Computed values

compound & symmetry & system & experimental value & theory & remark & result \\
\hline
monoclinic Sn$_{2}$O$_{3}$ (tin sesquioxide) & C2/m, No. 12 & V$_{Sn}$ (q = 0) (3-fold site), O-rich limit, 30-atom supercell & - & optB88-vdW & doubtful: it includes the strain energy of another functional's geometry & formation energy E$_{f}$ 0.03 eV \\
Co3PdNi4 & R3m & - & - & EAM (force field) & - & c$_{44}$ 57.70 GPa; Poisson's ratio (Voigt–Reuss–Hill average) 0.331 \\
orthorhombic Ca1 Cl3 In1 & Cmcm, No. 63 & - & - & HSE06 hybrid DFT & - & calculated maximum bandgap in the neighbourhood of the Fermi energy 4.219 eV; calculated E$_{LUMO}$ − E$_{HOMO}$ 4.219 eV \\
triclinic Ni1 Pt1 Ru6 W4 & P1, No. 1 & - & - & DFT (PBEsol) & - & average DOS within approximately ±0.4 eV of the Fermi level 0.997 states/eV per atom; excess enthalpy over a mechanical mixture of Cm W$_{2}$Ru$_{3}$Ni and Cm W$_{2}$Ru$_{3}$Pt -0.846 meV atom⁻¹ \\
tetragonal Ba1 Pd1 Si2 Sn1 & I4mm, No. 107 & Si$_{Sn}$ (q = 0), 25-atom simulation cell & - & r2SCAN meta-GGA & - & average DOS within approximately ±0.4 eV of the Fermi level 0.337 states/eV per atom \\
(001) monoclinic Rb1 Se2 Ti1 surface & C2/c, No. 15 & thickness t = 8.3 Å & - & HSE03 & - & ionisation energy 4.78 eV \\
(001) orthorhombic Co1 Ge1 Hf1 surface & Pnma, No. 62 & thickness t = 14.2 Å & - & SevenNet-0 (machine-learned potential) & - & surface formation energy 1.94 J m-2 \\
tetragonal Pt1 Si2 V2 & P4/mbm, No. 127 & Mo$_{V}$, 1 in every 12 substituted & - & HSE06 hybrid DFT & doubtful: it includes the strain energy of another functional's geometry & substitution energy E$_{sub}$ 0.63 eV \\
tetragonal Ag2 Au5 Cu1 & I4/mmm, No. 139 & - & - & BEEF-vdW & doubtful & average DOS within approximately ±0.2 eV of the Fermi level 0.241 states/eV per atom \\
rhombohedral Al1 As4 Ga3 & R3m, No. 160 & Ga$_{Al}$ (q = 0) (site 2 of 2), 48-atom simulation cell & Ga0.75Al0.25As (alloy, F-43m): band gap 1.81 eV (film, 300 K, direct, reflectivity) & HSE06 hybrid DFT & - & calculated maximum bandgap in the neighbourhood of the Fermi energy 1.532 eV; calculated E$_{LUMO}$ − E$_{HOMO}$ 1.532 eV \\
HfAs & Cmcm & (001) surface, 10.9 Å film & - & r2SCAN meta-GGA & - & vacuum work function 3.09 eV \\
(100) orthorhombic As1 Ba1 Ca1 Cd1 P1 surface & Cmc2$_{1}$, No. 36 & thickness t = 4.4 Å & - & HSE06 hybrid DFT & - & calculated minimum vertical band gap 1.292 eV \\
rhombohedral H3 Lu3 Se1 Te2 & R32, No. 155 & - & - & WC & doubtful & electron effective mass m* 0.23 m0 \\
LaY2ScIn4 & R-3m & (10-10) surface, 7.6 Å film & - & DFT-LDA & - & vacuum work function 3.51 eV \\
trigonal Al3 Ru6 Ta1 Ti2 & P$\bar{3}$m1, No. 164 & Ti$_{Al}$ (q = 0) (site 1 of 2), 36-atom simulation cell & - & r2SCAN-L & - & average DOS within approximately ±0.4 eV of the Fermi level 0.608 states/eV per atom \\
WMo2Co2 & I4mm & - & - & HSE06 hybrid DFT & - & calculated E$_{g}$ 0.00 eV \\
(100) monoclinic Hf2 N3 Ti1 surface & P2$_{1}$/m, No. 11 & thickness t = 10.8 Å & - & TM & - & calculated E$_{g}$ 0.00 eV \\
(110) monoclinic S2 Sn1 Sr1 surface & P2$_{1}$/m, No. 11 & thickness t = 8.8 Å & - & optB86b-vdW & doubtful: it includes the strain energy of another functional's geometry & surface formation energy 0.44 J m-2 \\
In6GaP7 & P1 & neutral Ga-on-In antisite (site 3 of 3), 28-atom cell & - & MS0 & - & calculated maximum bandgap in the neighbourhood of the Fermi energy 1.183 eV; calculated E$_{LUMO}$ − E$_{HOMO}$ 1.183 eV \\
(010) orthorhombic Ca1 Cu1 In2 surface & Cmcm, No. 63 & thickness t = 5.3 Å & - & DFT-LDA & doubtful & vacuum work function 2.91 eV \\
PtGe2 & Pnnm & (110) surface, 8.5 Å film & bulk PtGe2 (Pnnm): band gap 0 eV (metallic, no gap) & WC & - & calculated E$_{g}$ 0.00 eV \\
rhombohedral C2 N3 Ti4 V1 & R3m, No. 160 & O$_{N}$ (site 3 of 3), 1 in every 12 substituted & - & DFT-LDA & - & average DOS within approximately ±0.4 eV of the Fermi level 0.387 states/eV per atom \\
trigonal Nb6 S8 Sn1 & P$\bar{3}$, No. 147 & O$_{S}$ (6-fold site), 1 in every 16 substituted & - & DFT-LDA & doubtful: it includes the strain energy of another functional's geometry & substitution energy E$_{sub}$ -0.86 eV \\
tetragonal Co12 Ta2 W1 & I4/m, No. 87 & - & - & DFT (PBEsol) & - & crystallographic density D$_{x}$ 12.20 g cm⁻³; mean nearest-neighbour distance 2.431 Å; unit cell dimension a 5.678 Å; lattice parameter c 10.58 Å; average distance from Ta to its 12 nearest neighbors 2.558 Å; average distance from W to its 12 nearest neighbors 2.527 Å \\